V_O defect in the interface region of a-ZrO₂ on a-Al₂O₃ (at a depth of 4.2 Å in amorphous ZrO₂ from interface 1, 3-fold coordinated by Zr) was studied in HSE06 (remark: one site in one model; the glass itself may hold the carrier; this method missed its lab check), where its transition level above valence band of amorphous ZrO2 (+1/0) equals 4.31 eV, its transition level below conduction band of amorphous ZrO2 (+1/0) equals 0.75 eV, its transition level above valence band of amorphous Al2O3 (+1/0) equals 4.34 eV, its transition level below conduction band of amorphous Al2O3 (+1/0) equals 1.10 eV, its transition level above valence band of amorphous ZrO2 (0/-1) equals 4.72 eV and its transition level below conduction band of amorphous ZrO2 (0/-1) equals 0.34 eV.